formula	symmetry	system	method	result	measured
cubic yttrium indium carbide (Y6In2C)	Fm-3m	P dopant on a C site (P_C), 1 in every 4 substituted	r2SCAN	cell parameter a 9.884 Å; average nearest-neighbor distance at the 6-coordinate dopant site 2.583 Å; relative change in mean atomic volume 2.275 %	-
monoclinic Sn4Ge4S3Se5	Pm	N dopant on a S site (N_S) (site 2 of 3), 1 in every 6 substituted	r²SCAN+rVV10	cell parameter a 9.058 Å; lattice parameter b 3.845 Å; c 10.99 Å; average nearest-neighbor distance at the 3-coordinate dopant site 1.996 Å; relative change in mean atomic volume -2.232 %	-
orthorhombic zirconium titanium oxide (Zr3TiO8)	Cmmm	Bi dopant on a Zr site (Bi_Zr) (site 1 of 2), 1 in every 6 substituted	r2SCAN	cell parameter a 6.823 Å; lattice parameter b 6.827 Å; c 6.440 Å; average nearest-neighbor distance at the 6-coordinate dopant site 2.208 Å; relative change in mean atomic volume 2.229 %	-
Ga3Al2PAs4	Cm	Si substituting for As (next to 1 Al and 3 Ga), 1 in 12	r2SCAN	cell parameter a 6.878 Å; lattice parameter b 19.92 Å; c 3.971 Å; average nearest-neighbor distance at the 4-coordinate dopant site 2.396 Å; relative change in mean atomic volume -0.086 %	-
MgMnSn4	Fmmm	-	r2SCAN	cell parameter a 9.716 Å; lattice parameter b 9.716 Å; c 11.78 Å	-
trigonal Fe2Co intermetallic	P-3m1	-	PBEsol	cell parameter a 3.958 Å; c 2.437 Å; D_calc 8.570 g/cm³; avg. NN distance r_NN 2.422 Å; average distance d_avg from Co to the 8 nearest atoms 2.426 Å	-
wurtzite CdTe	-	-	r2SCAN	cell parameter a 4.632 Å; c 7.594 Å	a = 4.57, c = 7.47 Å (wurtzite, 298 K)
Ba5Bi2O2	C2/m	-	HSE06	cell parameter a 14.29 Å; lattice parameter b 5.628 Å; c 8.132 Å; D_calc 5.984 g/cm³; avg. NN distance r_NN 2.752 Å; conventional-cell β 105.3 deg	-
tetragonal KBrF4	I4/mcm	Cs dopant on a K site (Cs_K), 1 in every 4 substituted	r2SCAN	cell parameter a 6.330 Å; c 11.26 Å; average nearest-neighbor distance at the 8-coordinate dopant site 2.969 Å; relative change in mean atomic volume 7.188 %	-
trigonal W6V2CN7	P3m1	S dopant on a N site (S_N) (site 3 of 7), x_S = 14.3%	r2SCAN	cell parameter a 2.863 Å; c 23.25 Å; average nearest-neighbor distance at the 6-coordinate dopant site 2.525 Å; relative change in mean atomic volume 4.971 %	-
monoclinic rubidium beryllium chloride (RbBeCl3)	C2/m	-	HSE06	cell parameter a 11.39 Å; lattice parameter b 8.877 Å; c 5.472 Å	-
χ-Co3W	-	Zn dopant on a W site (Zn_W), x_Zn = 25%	PBEsol	cell parameter a 5.045 Å; c 4.043 Å; average nearest-neighbor distance at the 12-coordinate dopant site 2.520 Å; relative change in mean atomic volume -0.077 %	-